Formula & Space group & Theory & Volume [Å³ per atom] \\
\hline
tetragonal MgAl$_4$ & I4/m & r²SCAN & 17 \\